Simulation summary

With PBEsol, we obtain for FeIr<sub>6</sub>Nb (P-6m2, #187) (remark: not the ground state) a NbIr<sub>3</sub>–FeIr<sub>3</sub> mixing energy (P63/mmc endmembers as reference) of 32.37 meV atom⁻¹, a ν (Hill average) of 0.278, a longitudinal sound speed in the polycrystalline material of 5.372 km s⁻¹, a shear sound speed (polycrystalline) of 2.981 km s⁻¹ and a Debye temperature Θ<sub>D</sub> from the average sound velocity of 409.4 K.